DFT results

Q: What does r2SCAN give for the Sc-Co-Al compound Sc$_{3}$CoAl$_{5}$ (space group Amm2, No. 38)?
A: The real part of the dielectric function at 633 nm is 2.4 and the imaginary part of the dielectric constant at a wavelength of 633 nm is 22.

Task: estimate the r2SCAN result for CaAg2Al2 (space group I4/mmm).
Answer: real part of the dielectric function at 633 nm -11 and imaginary part of the dielectric constant at a wavelength of 633 nm 15

Task: estimate the r2SCAN result for Cr6AlGe (space group Pm-3).
Answer: real part of the dielectric function at 633 nm 8.7 and imaginary part of the dielectric constant at a wavelength of 633 nm 26

Task: estimate the r2SCAN result for YAl2Sn (space group P4/mmm).
Answer: real part of the dielectric function at 633 nm -8.3 and imaginary part of the dielectric constant at a wavelength of 633 nm 24

Task: estimate the r2SCAN result for the Zr-Rh-Cu compound Zr$_{4}$RhCu (space group Cmmm, No. 65).
Answer: real part of the dielectric function at 633 nm -5.0 and imaginary part of the dielectric constant at a wavelength of 633 nm 30

Q: What does r2SCAN give for La2NiAu3Al4 (space group P-4m2)?
A: The real part of the dielectric function at 633 nm is -2.6 and the imaginary part of the dielectric constant at a wavelength of 633 nm is 13.

Task: estimate the r2SCAN result for TaNbB2 (space group Amm2).
Answer: real part of the dielectric function at 633 nm -0.40 and imaginary part of the dielectric constant at a wavelength of 633 nm 22

Q: What does r2SCAN give for TiNiRuPt (space group Pmmm)?
A: The real part of the dielectric function at 633 nm is 9.7 and the imaginary part of the dielectric constant at a wavelength of 633 nm is 45.

Task: estimate the r2SCAN+rVV10 result for Y5Si2Bi2 (space group Cmce).
Answer: real part of the dielectric function at 633 nm 6.1 and imaginary part of the dielectric constant at a wavelength of 633 nm 16

Q: What does r2SCAN give for the La-Ir-In compound LaIrIn (space group C2/m, No. 12)?
A: The real part of the dielectric function at 633 nm is 3.9 and the imaginary part of the dielectric constant at a wavelength of 633 nm is 18.

Task: estimate the r2SCAN result for Zr6Al7 (space group R-3m).
Answer: real part of the dielectric function at 633 nm -2.0 and imaginary part of the dielectric constant at a wavelength of 633 nm 27

Task: estimate the r2SCAN result for the Pd-Pt-Zn compound PdPtZn (space group Cmmm, No. 65).
Answer: real part of the dielectric function at 633 nm -7.0 and imaginary part of the dielectric constant at a wavelength of 633 nm 16

Task: estimate the r2SCAN result for YPd2Au5 (space group Pbam).
Answer: real part of the dielectric function at 633 nm -4.3 and imaginary part of the dielectric constant at a wavelength of 633 nm 16

Task: estimate the r2SCAN result for the Sc-Mg-Ag compound Sc$_{2}$Mg$_{3}$Ag$_{2}$ (space group C2/m, No. 12).
Answer: real part of the dielectric function at 633 nm -7.0 and imaginary part of the dielectric constant at a wavelength of 633 nm 13

Task: estimate the r2SCAN result for La$_{2}$CSe (space group R$\bar{3}$m, No. 166).
Answer: real part of the dielectric function at 633 nm 6.3 and imaginary part of the dielectric constant at a wavelength of 633 nm 6.2

Task: estimate the r2SCAN result for Pd2PtAg5 (space group Immm).
Answer: real part of the dielectric function at 633 nm -7.5 and imaginary part of the dielectric constant at a wavelength of 633 nm 15